First-principles data

[rev-vdW-DF2] OH-terminated α-Al2O3(0001) with 15.3 bridging OH nm⁻², band of the antisymmetric C-H stretch of CH2 bonded to two C (one mode per cell) at the reacting site after the step Ru(chd)(CO)3 → Ru(chd)(CO)2* + CO (chd = 1,3-cyclohexadiene), cell area 1.4 nm² (remark: not checked against measurements; the product may have lower forms): infrared intensity (per cell, field normal to the surface) = 0.3 km/mol
[B3LYP-D4/C-PCM with 12 explicit outer waters] aqueous [Pt(C2H3O2)(OH)(H2O)2], square planar, singlet, ligand bound by 1 carboxyl O; ligand, in any protonation state: acetate: mean bond length from Pt to the ligand's carboxyl O = 2.061 Å, mean bond length from Pt to hydroxide = 2.012 Å, mean bond length from Pt to water = 2.045 Å, number of hydrogen bonds donated to the outer waters = 3, number of hydrogen bonds accepted from the outer waters = 4